formula	symmetry	method	result	experiment
Cd<sub>2</sub>P<sub>4</sub>Sr<sub>3</sub>	No. 12	DFT-PBEsol	Hill shear modulus 33.34 GPa; E<sub>VRH</sub> 83.16 GPa; Voigt-Reuss-Hill Poisson ratio ν<sub>VRH</sub> 0.247; v<sub>L</sub> (polycrystal) 4.586 km/s; polycrystalline transverse sound velocity 2.658 km/s; θ<sub>D</sub> from the mean sound velocity 304.9 K	-
AcIO<sub>2</sub>Sr	No. 107	SevenNet-l3i5 (machine-learned potential)	Hill shear modulus 13.09 GPa; E<sub>VRH</sub> 35.51 GPa; elastic constant C<sub>11</sub> 97.65 GPa; elastic constant C<sub>12</sub> 31.05 GPa; elastic constant C<sub>13</sub> 19.90 GPa; elastic constant C<sub>33</sub> 53.92 GPa	-
GeSe<sub>2</sub>	No. 43	DFT-PBEsol	Hill shear modulus 11.27 GPa; E<sub>VRH</sub> 28.11 GPa; Voigt-Reuss-Hill Poisson ratio ν<sub>VRH</sub> 0.248; v<sub>L</sub> (polycrystal) 2.651 km/s; polycrystalline transverse sound velocity 1.536 km/s; θ<sub>D</sub> from the mean sound velocity 169.7 K	GeSe2 (amorphous): shear modulus = 10 GPa, Young's modulus = 27.5 GPa
BaMg<sub>2</sub>O<sub>14</sub>Si<sub>4</sub>Sr<sub>3</sub>	No. 8	SevenNet-0 (machine-learned potential)	Hill shear modulus 40.43 GPa; E<sub>VRH</sub> 104.2 GPa; frequency of the highest optical mode at Γ in the computed cell 959.4 1/cm; energy relative to the composition-weighted average of Ba<sub>2</sub>MgSi<sub>2</sub>O<sub>7</sub> and Sr<sub>2</sub>MgSi<sub>2</sub>O<sub>7</sub> in their P-421m forms 1.328 meV per atom; Voigt-Reuss-Hill Poisson ratio ν<sub>VRH</sub> 0.289; v<sub>L</sub> (polycrystal) 6.055 km/s	-
BiCuSn	No. 216	DFT-PBEsol	Hill shear modulus 14.38 GPa; E<sub>VRH</sub> 40.37 GPa; elastic constant C<sub>11</sub> 132.7 GPa; elastic constant C<sub>12</sub> 38.52 GPa; elastic constant C<sub>44</sub> 4.58 GPa; Voigt-Reuss-Hill Poisson ratio ν<sub>VRH</sub> 0.404	-
Ca<sub>2</sub>O<sub>7</sub>V<sub>2</sub>	No. 12	DFT-PBEsol	Hill shear modulus 30.39 GPa; E<sub>VRH</sub> 80.60 GPa; Voigt-Reuss-Hill Poisson ratio ν<sub>VRH</sub> 0.326; v<sub>L</sub> (polycrystal) 6.214 km/s; polycrystalline transverse sound velocity 3.156 km/s; θ<sub>D</sub> from the mean sound velocity 431.4 K	-
In<sub>4</sub>MgMnS<sub>8</sub>	No. 160	PET-OMat-S (machine-learned potential)	Hill shear modulus 22.38 GPa; E<sub>VRH</sub> 60.03 GPa; elastic constant C<sub>11</sub> 106.9 GPa; elastic constant C<sub>12</sub> 48.60 GPa; elastic constant C<sub>13</sub> 39.44 GPa; elastic constant C<sub>33</sub> 100.4 GPa	-
Al<sub>5</sub>CoCu<sub>2</sub>Ni<sub>2</sub>	No. 99	PET-OMat-S (machine-learned potential)	Hill shear modulus 55.97 GPa; E<sub>VRH</sub> 148.4 GPa; elastic constant C<sub>11</sub> 172.7 GPa; elastic constant C<sub>12</sub> 128.8 GPa; elastic constant C<sub>13</sub> 127.1 GPa; elastic constant C<sub>33</sub> 168.8 GPa	-
Zr2TiNi	P4mm	MACE-MPA-0 (machine-learned potential)	Hill shear modulus 30.22 GPa; E<sub>VRH</sub> 82.81 GPa; elastic constant C<sub>11</sub> 159.5 GPa; elastic constant C<sub>12</sub> 70.75 GPa; elastic constant C<sub>13</sub> 92.25 GPa; elastic constant C<sub>33</sub> 128.2 GPa	-
NaLi3H12Si8O24	P1	MACE-MPA-0 (machine-learned potential)	Hill shear modulus 26.52 GPa; E<sub>VRH</sub> 63.05 GPa; frequency of the highest optical mode at Γ in the computed cell 3552 1/cm; energy relative to the composition-weighted average of NaH<sub>3</sub>Si<sub>2</sub>O<sub>6</sub> and LiH<sub>3</sub>Si<sub>2</sub>O<sub>6</sub> in their Fdd2 forms 0.192 meV per atom; Voigt-Reuss-Hill Poisson ratio ν<sub>VRH</sub> 0.189; v<sub>L</sub> (polycrystal) 5.692 km/s	-
Cu<sub>6</sub>LaSi<sub>2</sub>	No. 123	PET-OMAD-S (machine-learned potential)	Hill shear modulus 52.04 GPa; E<sub>VRH</sub> 136.4 GPa; elastic constant C<sub>11</sub> 203.6 GPa; elastic constant C<sub>12</sub> 49.85 GPa; elastic constant C<sub>13</sub> 101.5 GPa; elastic constant C<sub>33</sub> 169.6 GPa	-
Al<sub>4</sub>InP<sub>5</sub>	No. 8	PET-OMAD-S+D3(BJ) (machine-learned potential)	Hill shear modulus 38.86 GPa; E<sub>VRH</sub> 101.0 GPa; Voigt-Reuss-Hill Poisson ratio ν<sub>VRH</sub> 0.299; empirical Vickers hardness estimate 5.868 GPa	-
As<sub>4</sub>CdSn<sub>2</sub>Zn	No. 82	DFT-PBEsol	Hill shear modulus 27.87 GPa; E<sub>VRH</sub> 72.15 GPa; frequency of the highest optical mode at Γ in the computed cell 229.8 1/cm; energy relative to the composition-weighted average of CdSnAs<sub>2</sub> and ZnSnAs<sub>2</sub> in their I-42d forms 4.793 meV per atom; Voigt-Reuss-Hill Poisson ratio ν<sub>VRH</sub> 0.295; v<sub>L</sub> (polycrystal) 4.126 km/s	-
Cl<sub>6</sub>LaRb<sub>3</sub>	No. 12	PET-OMAD-S (machine-learned potential)	Hill shear modulus 6.73 GPa; E<sub>VRH</sub> 17.64 GPa; Voigt-Reuss-Hill Poisson ratio ν<sub>VRH</sub> 0.310; v<sub>L</sub> (polycrystal) 2.958 km/s; polycrystalline transverse sound velocity 1.553 km/s; θ<sub>D</sub> from the mean sound velocity 156.4 K	-
Au<sub>4</sub>Ta	No. 87	MACE-MPA-0 (machine-learned potential)	Hill shear modulus 36.10 GPa; E<sub>VRH</sub> 101.2 GPa; elastic constant C<sub>11</sub> 216.6 GPa; elastic constant C<sub>12</sub> 147.3 GPa; elastic constant C<sub>13</sub> 154.2 GPa; elastic constant C<sub>33</sub> 201.6 GPa	-
GeSc<sub>5</sub>Se<sub>5</sub>	No. 12	PET-OMAD-S (machine-learned potential)	Hill shear modulus 42.45 GPa; E<sub>VRH</sub> 104.9 GPa; Voigt-Reuss-Hill Poisson ratio ν<sub>VRH</sub> 0.236; v<sub>L</sub> (polycrystal) 5.008 km/s; polycrystalline transverse sound velocity 2.945 km/s; θ<sub>D</sub> from the mean sound velocity 350.3 K	-
Cu<sub>2</sub>FeRh	No. 119	MACE-MPA-0 (machine-learned potential)	Hill shear modulus 60.06 GPa; E<sub>VRH</sub> 161.3 GPa; elastic constant C<sub>11</sub> 215.2 GPa; elastic constant C<sub>12</sub> 144.1 GPa; elastic constant C<sub>13</sub> 151.3 GPa; elastic constant C<sub>33</sub> 213.2 GPa	-
Cu<sub>6</sub>InSn	No. 187	MACE-MPA-0 (machine-learned potential)	Hill shear modulus 34.37 GPa; E<sub>VRH</sub> 93.02 GPa; elastic constant C<sub>11</sub> 140.9 GPa; elastic constant C<sub>12</sub> 84.27 GPa; elastic constant C<sub>13</sub> 82.88 GPa; elastic constant C<sub>33</sub> 172.2 GPa	-
Cu<sub>2</sub>HfRb<sub>2</sub>Te<sub>4</sub>	No. 21	PET-OMat-S (machine-learned potential)	Hill shear modulus 12.28 GPa; E<sub>VRH</sub> 30.79 GPa; Voigt-Reuss-Hill Poisson ratio ν<sub>VRH</sub> 0.253; v<sub>L</sub> (polycrystal) 2.583 km/s; polycrystalline transverse sound velocity 1.485 km/s; θ<sub>D</sub> from the mean sound velocity 153.6 K	-
CoFe<sub>2</sub>Ni<sub>4</sub>	No. 139	MEAM (force field)	Hill shear modulus 72.88 GPa; E<sub>VRH</sub> 193.8 GPa; elastic constant C<sub>11</sub> 357.2 GPa; elastic constant C<sub>12</sub> 73.35 GPa; elastic constant C<sub>13</sub> 141.8 GPa; elastic constant C<sub>33</sub> 276.9 GPa	-
As<sub>4</sub>BeMgPbSn	No. 82	DFT-PBEsol	Hill shear modulus 26.58 GPa; E<sub>VRH</sub> 68.81 GPa; elastic constant C<sub>11</sub> 75.46 GPa; elastic constant C<sub>12</sub> 45.58 GPa; elastic constant C<sub>13</sub> 43.32 GPa; elastic constant C<sub>33</sub> 87.82 GPa	-
AsLa<sub>2</sub>Te	No. 166	PET-OMAD-S (machine-learned potential)	Hill shear modulus 21.79 GPa; E<sub>VRH</sub> 58.75 GPa; elastic constant C<sub>11</sub> 94.05 GPa; elastic constant C<sub>12</sub> 37.68 GPa; elastic constant C<sub>13</sub> 59.68 GPa; elastic constant C<sub>33</sub> 78.34 GPa	-
Fe<sub>9</sub>HfZr<sub>2</sub>	No. 166	PET-OMat-S (machine-learned potential)	Hill shear modulus 65.24 GPa; E<sub>VRH</sub> 166.5 GPa; elastic constant C<sub>11</sub> 215.0 GPa; elastic constant C<sub>12</sub> 81.09 GPa; elastic constant C<sub>13</sub> 75.24 GPa; elastic constant C<sub>33</sub> 223.9 GPa	-
CoCu<sub>10</sub>Ru	No. 8	PET-OMat-S (machine-learned potential)	Hill shear modulus 54.68 GPa; E<sub>VRH</sub> 146.6 GPa; frequency of the highest optical mode at Γ in the computed cell 261.1 1/cm; energy relative to the composition-weighted average of CoCu<sub>5</sub> and RuCu<sub>5</sub> in their Amm2 forms 6.930 meV per atom; Voigt-Reuss-Hill Poisson ratio ν<sub>VRH</sub> 0.340; v<sub>L</sub> (polycrystal) 4.956 km/s	-